First-principles data

Compound  Symmetry  Case  Functional  Volumetric strain [%]
RbGeO  I4/mmm  1 GPa  r2SCAN  -4.444
Ni3Pd2PtCo4  P4mm  10 GPa  PBEsol  -3.877